Simulation summary

At the r2SCAN+rVV10 level, FrYbTe2 in #166 shows a plasma frequency ω_p of 1.50 eV, a Fermi velocity v_F (rms) of 1.73 ×10⁵ m/s, a ρ_0λ product of 54.9 ×10⁻¹⁶ Ω m², a lowest plasma frequency ω_p of 0.34 eV, a maximum plasma energy ħω_p of 1.82 eV and a figure of merit ρλ along the optimal transport axis of 38.3 ×10⁻¹⁶ Ω m².

At the r²SCAN level, CaPd2Al3 in #191 shows a plasma frequency ω_p of 4.20 eV, a Fermi velocity v_F (rms) of 5.71 ×10⁵ m/s, a ρ_0λ product of 17.9 ×10⁻¹⁶ Ω m², a lowest plasma frequency ω_p of 3.49 eV, a maximum plasma energy ħω_p of 5.36 eV and a figure of merit ρλ along the optimal transport axis of 12.9 ×10⁻¹⁶ Ω m².

According to r²SCAN, MgNbRh2 in I4/mmm has a plasma frequency ω_p of 4.25 eV, a Fermi velocity v_F (rms) of 5.44 ×10⁵ m/s, a ρ_0λ product of 15.1 ×10⁻¹⁶ Ω m², a lowest plasma frequency ω_p of 2.11 eV, a maximum plasma energy ħω_p of 6.74 eV and a figure of merit ρλ along the optimal transport axis of 6.12 ×10⁻¹⁶ Ω m².

According to r²SCAN, FeRh3Ga2 in #123 has a plasma frequency ω_p of 4.28 eV, a Fermi velocity v_F (rms) of 5.20 ×10⁵ m/s, a ρ_0λ product of 17.7 ×10⁻¹⁶ Ω m², a lowest plasma frequency ω_p of 3.73 eV, a maximum plasma energy ħω_p of 4.53 eV and a figure of merit ρλ along the optimal transport axis of 14.7 ×10⁻¹⁶ Ω m².

According to r²SCAN, PrRh3C in #221 has a plasma frequency ω_p of 2.71 eV, a Fermi velocity v_F (rms) of 5.42 ×10⁵ m/s and a ρ_0λ product of 42.1 ×10⁻¹⁶ Ω m².

According to r²SCAN, Ti5Ir6Ga in #71 has a plasma frequency ω_p of 3.56 eV, a Fermi velocity v_F (rms) of 3.75 ×10⁵ m/s, a ρ_0λ product of 18.1 ×10⁻¹⁶ Ω m², a lowest plasma frequency ω_p of 1.87 eV, a maximum plasma energy ħω_p of 5.27 eV and a figure of merit ρλ along the optimal transport axis of 8.99 ×10⁻¹⁶ Ω m².

At the r²SCAN level, ThCr2Ge2 in #139 shows a plasma frequency ω_p of 2.19 eV, a Fermi velocity v_F (rms) of 3.23 ×10⁵ m/s, a ρ_0λ product of 34.4 ×10⁻¹⁶ Ω m², a lowest plasma frequency ω_p of 2.06 eV, a maximum plasma energy ħω_p of 2.26 eV and a figure of merit ρλ along the optimal transport axis of 32.7 ×10⁻¹⁶ Ω m².

At the r²SCAN level, Mg3AuIn in #12 shows a plasma frequency ω_p of 5.98 eV, a Fermi velocity v_F (rms) of 9.95 ×10⁵ m/s, a ρ_0λ product of 14.5 ×10⁻¹⁶ Ω m², a lowest plasma frequency ω_p of 4.98 eV, a maximum plasma energy ħω_p of 7.03 eV and a figure of merit ρλ along the optimal transport axis of 11.1 ×10⁻¹⁶ Ω m².

At the r²SCAN level, Y3Cu4Ag2 in C2/m shows a plasma frequency ω_p of 4.63 eV, a Fermi velocity v_F (rms) of 5.37 ×10⁵ m/s, a ρ_0λ product of 13.1 ×10⁻¹⁶ Ω m², a lowest plasma frequency ω_p of 3.58 eV, a maximum plasma energy ħω_p of 5.28 eV and a figure of merit ρλ along the optimal transport axis of 10.6 ×10⁻¹⁶ Ω m².

According to r²SCAN, Ag2SbTe in #38 has a plasma frequency ω_p of 5.61 eV, a Fermi velocity v_F (rms) of 8.98 ×10⁵ m/s, a ρ_0λ product of 15.6 ×10⁻¹⁶ Ω m², a lowest plasma frequency ω_p of 3.01 eV, a maximum plasma energy ħω_p of 8.20 eV and a figure of merit ρλ along the optimal transport axis of 8.62 ×10⁻¹⁶ Ω m².

According to r²SCAN, LaY5In6 in #71 has a plasma frequency ω_p of 3.30 eV, a Fermi velocity v_F (rms) of 4.94 ×10⁵ m/s, a ρ_0λ product of 25.6 ×10⁻¹⁶ Ω m², a lowest plasma frequency ω_p of 3.08 eV, a maximum plasma energy ħω_p of 3.53 eV and a figure of merit ρλ along the optimal transport axis of 22.7 ×10⁻¹⁶ Ω m².

According to r²SCAN, La4Ni2GaGe4 in #12 has a plasma frequency ω_p of 2.25 eV, a Fermi velocity v_F (rms) of 3.02 ×10⁵ m/s, a ρ_0λ product of 32.0 ×10⁻¹⁶ Ω m², a lowest plasma frequency ω_p of 1.83 eV, a maximum plasma energy ħω_p of 2.76 eV and a figure of merit ρλ along the optimal transport axis of 23.2 ×10⁻¹⁶ Ω m².

According to r²SCAN, Ti4CuAlN2 in #187 has a plasma frequency ω_p of 3.11 eV, a Fermi velocity v_F (rms) of 2.87 ×10⁵ m/s, a ρ_0λ product of 16.2 ×10⁻¹⁶ Ω m², a lowest plasma frequency ω_p of 2.15 eV, a maximum plasma energy ħω_p of 3.49 eV and a figure of merit ρλ along the optimal transport axis of 13.9 ×10⁻¹⁶ Ω m².

At the r²SCAN level, Ca2Rh3PtSb4 in #115 shows a plasma frequency ω_p of 4.26 eV, a Fermi velocity v_F (rms) of 5.35 ×10⁵ m/s, a ρ_0λ product of 15.3 ×10⁻¹⁶ Ω m², a lowest plasma frequency ω_p of 2.81 eV, a maximum plasma energy ħω_p of 4.82 eV and a figure of merit ρλ along the optimal transport axis of 11.7 ×10⁻¹⁶ Ω m².

At the r²SCAN level, PdAuGa4 in I41/amd shows a plasma frequency ω_p of 7.52 eV, a Fermi velocity v_F (rms) of 10.8 ×10⁵ m/s, a ρ_0λ product of 9.85 ×10⁻¹⁶ Ω m², a lowest plasma frequency ω_p of 7.31 eV, a maximum plasma energy ħω_p of 7.63 eV and a figure of merit ρλ along the optimal transport axis of 9.55 ×10⁻¹⁶ Ω m².

According to r²SCAN, La4Ag2In5 in P2/m has a plasma frequency ω_p of 3.16 eV, a Fermi velocity v_F (rms) of 3.68 ×10⁵ m/s, a ρ_0λ product of 19.9 ×10⁻¹⁶ Ω m², a lowest plasma frequency ω_p of 2.32 eV, a maximum plasma energy ħω_p of 4.00 eV and a figure of merit ρλ along the optimal transport axis of 13.6 ×10⁻¹⁶ Ω m².

At the r²SCAN level, Mg3In4Ga in #12 shows a plasma frequency ω_p of 7.29 eV, a Fermi velocity v_F (rms) of 11.6 ×10⁵ m/s, a ρ_0λ product of 11.4 ×10⁻¹⁶ Ω m², a lowest plasma frequency ω_p of 6.79 eV, a maximum plasma energy ħω_p of 7.78 eV and a figure of merit ρλ along the optimal transport axis of 10.1 ×10⁻¹⁶ Ω m².

According to r²SCAN, Ag11Sb3 in #38 has a plasma frequency ω_p of 3.37 eV, a Fermi velocity v_F (rms) of 6.78 ×10⁵ m/s, a ρ_0λ product of 32.0 ×10⁻¹⁶ Ω m², a lowest plasma frequency ω_p of 2.33 eV, a maximum plasma energy ħω_p of 4.42 eV and a figure of merit ρλ along the optimal transport axis of 20.9 ×10⁻¹⁶ Ω m².

According to r²SCAN, Nb2Mn3Co in R-3m has a plasma frequency ω_p of 1.72 eV, a Fermi velocity v_F (rms) of 1.31 ×10⁵ m/s, a ρ_0λ product of 23.5 ×10⁻¹⁶ Ω m², a lowest plasma frequency ω_p of 1.66 eV, a maximum plasma energy ħω_p of 1.84 eV and a figure of merit ρλ along the optimal transport axis of 21.2 ×10⁻¹⁶ Ω m².

According to r²SCAN, Y4NiS3 in #13 has a plasma frequency ω_p of 1.91 eV, a Fermi velocity v_F (rms) of 2.82 ×10⁵ m/s, a ρ_0λ product of 40.0 ×10⁻¹⁶ Ω m², a lowest plasma frequency ω_p of 1.64 eV, a maximum plasma energy ħω_p of 2.13 eV and a figure of merit ρλ along the optimal transport axis of 32.3 ×10⁻¹⁶ Ω m².

At the r²SCAN level, La2MgNi2 in #71 shows a plasma frequency ω_p of 3.17 eV, a Fermi velocity v_F (rms) of 3.16 ×10⁵ m/s, a ρ_0λ product of 17.0 ×10⁻¹⁶ Ω m², a lowest plasma frequency ω_p of 2.77 eV, a maximum plasma energy ħω_p of 3.50 eV and a figure of merit ρλ along the optimal transport axis of 14.8 ×10⁻¹⁶ Ω m².

At the r²SCAN level, Ba2Zn3Al2 in C2/m shows a plasma frequency ω_p of 3.82 eV, a Fermi velocity v_F (rms) of 4.95 ×10⁵ m/s, a ρ_0λ product of 18.4 ×10⁻¹⁶ Ω m², a lowest plasma frequency ω_p of 3.20 eV, a maximum plasma energy ħω_p of 4.26 eV and a figure of merit ρλ along the optimal transport axis of 15.6 ×10⁻¹⁶ Ω m².

According to r²SCAN, Y6NiAl2 in #189 has a plasma frequency ω_p of 2.59 eV, a Fermi velocity v_F (rms) of 3.13 ×10⁵ m/s, a ρ_0λ product of 26.2 ×10⁻¹⁶ Ω m², a lowest plasma frequency ω_p of 1.46 eV, a maximum plasma energy ħω_p of 3.99 eV and a figure of merit ρλ along the optimal transport axis of 11.9 ×10⁻¹⁶ Ω m².

At the r²SCAN level, PrNi12B6 in Cmc21 shows a plasma frequency ω_p of 2.37 eV, a Fermi velocity v_F (rms) of 2.16 ×10⁵ m/s, a ρ_0λ product of 21.0 ×10⁻¹⁶ Ω m², a lowest plasma frequency ω_p of 1.51 eV, a maximum plasma energy ħω_p of 3.06 eV and a figure of merit ρλ along the optimal transport axis of 14.2 ×10⁻¹⁶ Ω m².

According to r2SCAN+rVV10, Ta2WSeS5 in #8 has a plasma frequency ω_p of 2.81 eV, a Fermi velocity v_F (rms) of 3.38 ×10⁵ m/s, a ρ_0λ product of 21.4 ×10⁻¹⁶ Ω m², a lowest plasma frequency ω_p of 0.43 eV, a maximum plasma energy ħω_p of 3.49 eV and a figure of merit ρλ along the optimal transport axis of 14.1 ×10⁻¹⁶ Ω m².

According to r²SCAN, Mo2Zn2Al7 in #12 has a plasma frequency ω_p of 3.27 eV, a Fermi velocity v_F (rms) of 4.07 ×10⁵ m/s, a ρ_0λ product of 21.7 ×10⁻¹⁶ Ω m², a lowest plasma frequency ω_p of 2.39 eV, a maximum plasma energy ħω_p of 4.02 eV and a figure of merit ρλ along the optimal transport axis of 15.3 ×10⁻¹⁶ Ω m².

At the r²SCAN level, Sr2Cu4Ge3Sb in #115 shows a plasma frequency ω_p of 4.45 eV, a Fermi velocity v_F (rms) of 6.17 ×10⁵ m/s, a ρ_0λ product of 15.9 ×10⁻¹⁶ Ω m², a lowest plasma frequency ω_p of 3.74 eV, a maximum plasma energy ħω_p of 4.77 eV and a figure of merit ρλ along the optimal transport axis of 13.8 ×10⁻¹⁶ Ω m².

According to r2SCAN+rVV10, CaInBi in #63 has a plasma frequency ω_p of 1.17 eV, a Fermi velocity v_F (rms) of 5.33 ×10⁵ m/s, a ρ_0λ product of 204 ×10⁻¹⁶ Ω m², a lowest plasma frequency ω_p of 0.77 eV, a maximum plasma energy ħω_p of 1.64 eV and a figure of merit ρλ along the optimal transport axis of 108 ×10⁻¹⁶ Ω m².

At the r2SCAN+rVV10 level, Ag3SnSe2S2 in #5 shows a plasma frequency ω_p of 2.48 eV, a Fermi velocity v_F (rms) of 2.85 ×10⁵ m/s, a ρ_0λ product of 25.2 ×10⁻¹⁶ Ω m², a lowest plasma frequency ω_p of 2.39 eV, a maximum plasma energy ħω_p of 2.53 eV and a figure of merit ρλ along the optimal transport axis of 24.0 ×10⁻¹⁶ Ω m².

At the r²SCAN level, Ca5RhPd2 in #55 shows a plasma frequency ω_p of 2.75 eV, a Fermi velocity v_F (rms) of 3.92 ×10⁵ m/s, a ρ_0λ product of 26.8 ×10⁻¹⁶ Ω m², a lowest plasma frequency ω_p of 2.55 eV, a maximum plasma energy ħω_p of 2.92 eV and a figure of merit ρλ along the optimal transport axis of 24.3 ×10⁻¹⁶ Ω m².

According to r²SCAN, Hf3Zr2In2 in #12 has a plasma frequency ω_p of 2.54 eV, a Fermi velocity v_F (rms) of 2.84 ×10⁵ m/s, a ρ_0λ product of 23.7 ×10⁻¹⁶ Ω m², a lowest plasma frequency ω_p of 2.38 eV, a maximum plasma energy ħω_p of 2.72 eV and a figure of merit ρλ along the optimal transport axis of 20.8 ×10⁻¹⁶ Ω m².

At the r²SCAN level, Y3Fe7Ga2 in #166 shows a plasma frequency ω_p of 3.23 eV, a Fermi velocity v_F (rms) of 3.38 ×10⁵ m/s, a ρ_0λ product of 19.1 ×10⁻¹⁶ Ω m², a lowest plasma frequency ω_p of 2.92 eV, a maximum plasma energy ħω_p of 3.78 eV and a figure of merit ρλ along the optimal transport axis of 17.3 ×10⁻¹⁶ Ω m².